Calculated properties

r²SCAN+U gives a (110)-oriented surface of Rb2VO(P2O7) [P212121] (outermost layer O, subsurface RbO, from the bulk band edges) an electron affinity (EA) of 2.6 eV.
r²SCAN with HSE06 band edges predicts that silicon on the germanium site in AgGeSiP3 [Cm] (Δμ at the growth limit of lowest defect ΔH_f) (remark: Its formation energy is below zero at every Fermi level, so either the crystal takes up this defect in bulk, or a competing phase that would limit it isn't listed) has a defect formation energy of the 0 charge state for E_F at the valence band edge of -0.13 eV and a defect formation energy of the -2 charge state for E_F at the valence band edge of 1.24 eV.
r²SCAN+rVV10 with HSE06 band edges gives N on Se's site in AgAlTeSe [I212121] (in the growth that favours it most) a formation energy for E_F in the middle of the band gap of 2.37 eV.
r2SCAN gives a (100)-oriented surface of Sc4Mg3Hf [P4/mmm] (outermost layer a half-occupied layer of Sc, subsurface Mg3Hf) a WF of 3.4 eV.
r2SCAN gives a (11-20)-oriented surface of Sc6NiTe2 [P-62m] (outermost layer Sc, subsurface 2 Sc and NiTe2) a WF of 3.4 eV.
HSE06 predicts that a zirconium–silicon defect pair (Zr_La–Si_La) in A-La2O3 (remark: the host may rearrange around Si_La–Zr_La(+3)) has a pairing energy ((Si_La-Zr_La)[+3] from Si_La[+1] + Zr_La[+1] + h⁺, positive = bound) of 0.47 eV.
HSE06 predicts that Na vacancy in KNaNdTaO5 [P4/nmm] (remark: 4f levels left out) has a charge-state transition level (+3/+2) referenced to the VBM of 0.43 eV and a charge-state transition level (+3/+2) under the CBM of 4.54 eV.
r²SCAN with HSE06 band edges predicts that a magnesium monovacancy in Mg3HgS4 [P-43m] (remark: further charges may be stable) has an emission bandwidth at 300 K for electron capture by a center of charge -1 of 0.47 eV.
r2SCAN predicts that a (100)-oriented surface of Lu3SnC [Pm-3m] (outermost layer LuSn, subsurface Lu2C) has a WF of 3.1 eV.
r²SCAN with HSE06 band edges predicts that sulfur on the selenium site in Cu3PSe2S2 [Pmn21] (2a position (0, 0.82, 0.13), optimal growth conditions for forming this defect) (remark: further charges may be stable) has a formation energy for E_F in the middle of the band gap of -0.06 eV.
Measurements on Gd2O3 (Ia-3) find a density of 7.41 g/cm³ (cubic). r2SCAN predicts that cubic Gd2O3 has an E_above_hull of 0.0 meV/atom, a cohesive energy of 7.03 eV atom⁻¹ and a crystallographic density D_x of 7.64 g/cm^3.
r²SCAN+rVV10 predicts that a randomly substituted solid solution of InGaSe (62.5% In) [P-6m2] has a ⟨d_NN(In–In)⟩ of 2.76 Å, an average In–Ga bond length of 2.62 Å, an average In–Se bond length of 2.64 Å, a ⟨d_NN(Ga–Ga)⟩ of 2.47 Å and an average Ga–Se bond length of 2.47 Å.
r²SCAN+rVV10 gives a (100)-oriented surface of VOF3 [P21/c] (outermost layer F, subsurface O) a change in distance of the outermost F atoms from the slab midplane on relaxation of -0.01 Å.
r2SCAN predicts that a randomly substituted solid solution of Ti2Ga0.5Sn0.5C [P63/mmc] has a formation energy from the elements of -0.8 eV atom⁻¹.
r2SCAN predicts that the dilute limit of Si doping in V12Al3C8 [P63/mcm] (remark: it replaces Al; with a chemical potential of -0.76 eV for the replaced atom) has a heat of solution ΔH_sol from the pure element of -0.63 eV.
r²SCAN+rVV10 with HSE06 band edges gives titanium incorporated on the niobium sublattice in KCu2NbSe4 [Ama2] (Δμ at the growth limit of lowest defect ΔH_f) a defect formation energy of the 0 charge state for E_F at the valence band edge of 0.81 eV and a defect formation energy of the -1 charge state for E_F at the valence band edge of 0.97 eV.
r²SCAN with HSE06 band edges gives antimony incorporated on the selenium sublattice in Ba2B4Se13 [P21/c] (4e site, x = 0.04, y = 0.15, z = 0.84, in the growth limit that most favours the defect) a defect formation energy of the -1 charge state for E_F at the valence band edge of 2.65 eV.
HSE06 predicts that a sulfur–oxygen defect pair (S_P–O_P) in zinc-blende GaP (remark: the host may rearrange around O_P–S_P(0)) has a charge-state transition level (+2/0) referenced to the VBM of 0.84 eV and a charge-state transition level (+2/0) under the CBM of 1.39 eV.
r²SCAN with HSE06 band edges gives germanium on the lithium site in Li2SrGeS4 [I-42m] (Δμ at the growth limit of lowest defect ΔH_f) (remark: further charges may be stable) a formation energy for E_F in the middle of the band gap of 0.89 eV.
r2SCAN predicts that the (100) surface of RuAs [Pnma] (ending in half a plane of Ru over As) has a γ_surf of 2.0 J/m^2.
r²SCAN with HSE06 band edges predicts that Al on Ge's site in CaMg3GeN4 [Cm] (in equilibrium with the phases into which the crystal would decompose) has a defect formation energy of the 0 charge state for E_F at the valence band edge of 1.30 eV and a defect formation energy of the -1 charge state for E_F at the valence band edge of 1.38 eV.
r2SCAN predicts that V5Se4 [C2/m] has a magnetic moment of 0.0 μ_B/atom.
r2SCAN predicts that a (170)-oriented surface of BaSrGa3 [Cmcm] (outermost layer Ga, subsurface Ga and BaGa) has a change in distance of the outermost Ga atoms from the slab midplane on relaxation of -0.22 Å.
r²SCAN with HSE06 band edges predicts that chlorine incorporated on the oxygen sublattice in Ruddlesden-Popper Ca3Ti2O7 (Wyckoff position 8b at (0.2, 0.19, 0.52)) has a charge-state transition level (+1/0) referenced to the VBM of 4.06 eV and a charge-state transition level (+1/0) under the CBM of 0.00 eV.
PBE0 predicts that Ti on Zr's site next to interstitial O in monoclinic ZrO2 [P21/c] (remark: the host may rearrange around Ti_Zr–O_i(-3)) has a pairing energy ((Ti_Zr-O_i)[-3] from Ti_Zr[-1] + O_i[-2], positive = bound) of -0.01 eV.
r²SCAN+rVV10 predicts that RhHfTe4 [P2/m] has a formation energy from the elements of -0.6 eV atom⁻¹.
r2SCAN predicts that a randomly substituted solid solution of WMoC (73.3% W) [P-6m2] has a formation energy from the elements of -0.2 eV atom⁻¹.
r²SCAN+rVV10 predicts that PbFCl-type EuIF has a size of the spin moment per europium atom with spin-orbit interaction included of 6.74 μ_B and a total spin mag. moment incl. SO coupling of 6.98 μB per formula unit.
r2SCAN predicts that a (0001)-oriented surface of Hf3Zr3GaSb2 [P-62m] (outermost layer Hf3Sb2, subsurface Zr3Ga) has a WF of 4.0 eV.
r2SCAN predicts that a (101)-oriented surface of YBi(AsO4)2 [I-4m2] (outermost layer Y, subsurface 2 O, from the bulk band edges) has an ionization potential of 5.5 eV.
r2SCAN gives a (201)-oriented surface of NiSi2 [Cmce] (outermost layer Si, subsurface Ni2Si2) a γ_surf of 1.1 J/m^2.
r²SCAN+rVV10 predicts that a (101)-oriented surface of RbBaPS4 [Pnma] (outermost layer Rb, subsurface 2 S, from the bulk band edges) has an ionization potential of 5.0 eV.